- CsMg$_4$Bi$_3$ (space group #123), neutral O at an interstitial site, 32-atom host supercell: optPBE-vdW calculated maximum gap around the Fermi energy 0.237 eV, calculated highest occupied to lowest unoccupied eigenvalue gap 0.237 eV
- RbK2H2F (space group I4/mmm), (100) surface, 7.9 Å film: LDA ionization potential (IP) 3.48 eV
- Ti$_5$V$_2$C$_3$ (space group #166), substitutional B impurity at the C site (site 1 of 2), 1-in-12 replacement: HISS (remark: doubtful: the cells may differ in a second way, such as a distortion that only some of them made, so their differences needn't come from the stated change) D(E) averaged from about 0.4 eV below to about 0.4 eV above E$_F$ 0.462 states/eV per atom
- InAl$_3$As$_3$Sb (space group #38), neutral Al antisite on the As site (next to 3 Al and 1 In), 32-site supercell, all Δμ = 0 relative to the elemental phases: PET-OMat-S (machine-learned potential) ΔE$_f$ 2.81 eV
- Hf3ZrMn4Rh4Ge4 (space group P-43m): HSE06 mean atomic volume 14.5 Å³ per atom
- Hf$_2$PtNiSi$_2$ (space group #160), substitutional Au impurity at the Pt site, 1-in-4 replacement: r2SCAN substitutional energy 2.29 eV
- MnWO₄ (space group Cmcm), neutral vacant manganese site, 36-atom simulation cell, with respect to the elemental phases: r2SCAN (remark: not the ground state) ΔE$_f$ 3.70 eV
- Mg$_3$HgSSe$_3$ (space group #6): PBEsol bulk elastic modulus 50 GPa